Computed values

Crystal; Symmetry; System; Functional; Substitution energy [eV]
Mo4InGeC2; P-6m2; N substituting for C, 1 in 8; r²SCAN; 0.1
Ba3In2P4; C2/c; Si-for-In substitution, on 1 of 8 sublattice sites; PBEsol; 0.7
La6RhCo; R-3; Ru-for-Rh substitution, on 1 of 4 sublattice sites; HSE06; 0.8
TaNbO5; Cc; Re-for-Ta substitution, on 1 of 4 sublattice sites; r²SCAN; 5.7